Computed values

Crystal & Functional & Remark & Complex binding energy (neutral defects, positive = bound) [eV] \\
\hline
nearest-neighbor C_S–C_S pair on opposite sides of a free-standing 2H-WS2 monolayer & hybrid DFT (HSE06) & not checked against measurements & 0.52 \\